Crystal  Symmetry  Functional  Remark  Surface energy [J/m2]
orthorhombic Cs$_2$PdP$_2$(350) surface  Cmcm  r²SCAN+rVV10  perhaps lowered by a distortion  0.51